DFT (PBEsol) run on stannite Cu2CdGeSe4 in I-42m finished: Hill shear modulus = 23.81 GPa, E_Hill = 63.75 GPa, second-order elastic constant C11 = 86.71 GPa, second-order elastic constant C12 = 58.10 GPa, second-order elastic constant C13 = 55.60 GPa, second-order elastic constant C33 = 81.12 GPa